Mg3HgO4 (space group Cmmm) / PBEsol (remark: doubtful) / mean electronic dielectric constant ε∞: 4.687 / zero-frequency electronic refractive index (directional average): 2.165
CaFeMnGe2 (space group I-4m2, no. 119) / PBEsol (remark: without LO-TO splitting) / highest phonon wavenumber at q = 0 (without LO–TO splitting): 292 cm-1